| Compound | Theory | Remark | Thermochemical threshold energy at 0 K [eV] |
|---|---|---|---|
| the gas-phase dissociative electron attachment e⁻ + AlHF → AlF + H⁻ | CCSD(T)//ωB97X-D3(BJ) | not checked against measurements | 0.65 |
| gas-phase dissociative ionization e⁻ + Ta(O)Me → TaMe + O⁺ + 2 e⁻ | r2SCAN-D4//ωB97X-D3(BJ) | not checked against measurements | 22.08 |